DFT (LDA) run on rhombohedral Sc-Pt-Au-Ag compound Sc4Pt2AuAg (11-20) (R-3m), 7.0 Å thin film (remark: doubtful: it includes the strain energy of another functional's geometry) finished: surface energy = 1.52 J/m2
HSEsol run on 2H-germanium, point defect Pb_Ge, 1-in-48 replacement finished: calculated widest gap near the Fermi level = 0.304 eV, calculated gap between filled and empty levels = 0.304 eV
DFT (r2SCAN) run on hexagonal Zr-Ti-Sn compound ZrTiSn (10-10) (P-62m), 19.3 Å thin film finished: mean distance to the nearest neighbour = 2.827 Å, distance between the film's outermost nuclei = 17.70 Å, shortest distance between two atoms = 2.702 Å
PET-OMat-S (machine-learned potential) run on orthorhombic Rh-Ag-Au compound RhAg2Au6 (Immm) finished: volume = 17.4 Å³/atom